PBE predicts that Na2LiSbO4 [P-6m2] has a formation energy of -1.32 eV per atom. PBEsol0 gives TiSnS4 [P-3m1, trigonal] a calculated smallest direct gap of 1.943 eV.